Computed values

At the r2SCAN level, an O atom (neighbours Ga at 1.87 Å (which has 4 O), In at 2.11 Å (4 O), In at 2.12 Å (5 O); 3.29 Å from the defect) at an O vacancy (charge 0; the missing O was bonded to 3 In and 1 Ga; nearest metals In at 1.6 Å, In at 2.2 Å, In at 2.5 Å, Ga at 2.6 Å and Zn at 3.4 Å) in InGaZnO4 in a low-density amorphous state at 4.75 g/cm³ (remark: such values missed their lab check; a learned potential made the glass) shows a ¹⁷O quadrupolar coupling constant C_Q of 5.24 MHz and an EFG asymmetry parameter η of 0.69.